Formula	Symmetry	System	Method	Surface energy [J/m²]
CuAlTeSe	Cc	(11-1) surface	r2SCAN	0.4
Cu$_2$CdGeTe$_2$Se$_2$	Fmm2	(001) surface	r2SCAN	0.3
Y$_2$RuO$_6$	P2$_1$/c	(10-2) surface	r2SCAN+rVV10	0.8
HfZr$_2$O	C2/c	(30-1) surface	r2SCAN	2.0
MgGa$_2$SnAs$_4$	I-42m	(001) surface	r2SCAN	0.8
Sr$_2$Pd$_6$Ge	C2/m	(221) surface	r2SCAN	1.1
Hf3V2Ga6	Pmmn	(012) surface	r2SCAN	1.9
Zr6C5	C2/m	(10-1) surface	r2SCAN	1.8
BaGe2O5	Cmce	(001) surface	r2SCAN	0.4
orthorhombic CaVO3	Pnma	(021) surface	PBEsol	1.3
η′-Cu$_6$Sn$_5$	-	(111) surface	r2SCAN	0.9
L21 Fe$_2$VAl	-	(100) surface, spin polarization neglected	PBEsol	3.7
Hf$_2$TlC MAX phase	-	(10-10) surface	r2SCAN	1.8
VAl$_5$	P6$_3$22	(10-10) surface	r2SCAN	1.5
Zr$_4$Cu$_3$	I4/mmm	(110) surface	r2SCAN	1.8
YZr$_3$N	Pm-3m	(221) surface	r2SCAN	1.4